Within CCSD(T)//ωB97X-D3(BJ), the process CF2Br2(g) + e⁻ → CFBr2(g) + F⁺(g) + 2e⁻ is found to have a thermochemical threshold at 0 K of 22.15 eV.